Computed values

Mg-substituted wurtzite ZnO (41.7% cation-site substitution), stress-free, one quasi-random Zn28Mg20O48 cell | r2SCAN+rVV10 (remark: not checked against measurements) | √(C_33^D/ρ) 6.97 km s⁻¹
Mg-substituted wurtzite ZnO (4.17% cation-site substitution), stress-free, one quasi-random Zn46Mg2O48 cell | r2SCAN meta-GGA (remark: not checked against measurements) | √(C_33^D/ρ) 6.52 km s⁻¹
wurtzite AlN with Ga on 83.3% of the cation sites, stress-free, one quasi-random Ga40Al8N48 cell | r2SCAN+rVV10 | √(C_33^D/ρ) 8.52 km s⁻¹
wurtzite GaN with Gd on 50% of the cation sites, stress-free, one quasi-random Ga24Gd24N48 cell | r2SCAN meta-GGA (remark: not checked against measurements) | √(C_33^D/ρ) 5.28 km s⁻¹
wurtzite Al0.67Sc0.33N with Si on 4.17% of the cation sites and C on 4.17% of the anion sites, stress-free, one quasi-random Al30Sc16Si2C2N46 cell | r2SCAN+rVV10 | √(C_33^D/ρ) 8.93 km s⁻¹
Mg and Zr co-doped wurtzite AlN (4.17% and 4.17% of cation sites, respectively), stress-free, one quasi-random Al44Mg2Zr2N48 cell | DFT-LDA | √(C_33^D/ρ) 10.27 km s⁻¹
Ca-substituted wurtzite ZnO (8.33% cation-site substitution), (0001) film at -3% biaxial strain, one quasi-random Zn44Ca4O48 cell | DFT-LDA (remark: not checked against measurements) | √(C_33^D/ρ) 7.00 km s⁻¹
Mg and V co-doped wurtzite AlN (4.17% and 2.08% of cation sites, respectively), stress-free, one quasi-random Al45Mg2VN48 cell | r2SCAN+rVV10 | √(C_33^D/ρ) 10.86 km s⁻¹
wurtzite Al0.75Sc0.25N with O on 6.25% of the anion sites and compensating vacancies on 2.08% of the cation sites, stress-free, one quasi-random Al35Sc12N45O3 cell | DFT (PBEsol) | √(C_33^D/ρ) 9.01 km s⁻¹
Y-doped wurtzite AlN (25% of cations replaced), dopants in full columns along [0001], stress-free, Al36Y12N48 cell | r2SCAN meta-GGA | √(C_33^D/ρ) 8.95 km s⁻¹
wurtzite ZnO with Sr on 33.3% of the cation sites, stress-free, one quasi-random Zn32Sr16O48 cell | DFT-LDA (remark: not checked against measurements; linear only in small strains) | √(C_33^D/ρ) 4.96 km s⁻¹
Ga-substituted wurtzite Al0.67Sc0.33N (8.33% cation-site substitution), (0001) film at +2% biaxial strain, one quasi-random Al28Sc16Ga4N48 cell | r2SCAN+rVV10 (remark: not checked against measurements) | √(C_33^D/ρ) 8.26 km s⁻¹